Calculations on a free-standing (001) film of 6 cation layers cut from monoclinic (P21/c) Hf0.5Zr0.5O2 (Hf and Zr in alternate planes, 2×1 cell, bare, doped with 1 N for O and 1 F for O per 53 Å² cell, dopants in the outermost cation layer at the face with the lower vacuum level before doping) with LDA on r²SCAN+rVV10 geometries (remark: not checked against measurements) yield a solution energy of nitrogen for host + HF + NH3 → N-doped host + H2O of 0.876 eV per N and a change in vacuum level difference upon doping (initially higher-E_vac face minus initially lower-E_vac face) of 0.11 eV.
With LDA on r²SCAN+rVV10 geometries, we obtain for a freestanding (101)-oriented tetragonal HfO2 (P42/nmc) thin film with a thickness of 6 cation layers (indexed on a 3.6 × 3.6 × 5.2 Å cell, with 2 H2O taken up on each face, doped with 2 N for O and 1 O vacancy per 45 Å² cell, dopants in the outermost cation layer at the face with the lower vacuum level before doping) (remark: not checked against measurements; the doped film is only metastable) a nitrogen doping energy ΔE for film + NH3 → doped film + H2O of 1.687 eV per N.